hexagonal gadolinium sesquioxide (space group P3̄m1, #164) | r2SCAN | crystal density 8.48 g/cm³ | decomposition energy ΔEd (compound minus competing phases) 30 meV/atom | cohesive energy 7.00 eV per atom; vs expt.: Gd2O3 (cubic, Ia-3): density = 7.41 g/cm³
ThMnGe (space group P4/nmm) | PBE | crystal density 9.57 g/cm³ | decomposition energy ΔEd (compound minus competing phases) 74 meV/atom | cohesive energy 5.09 eV per atom | DOS at EF 0.64 per eV per atom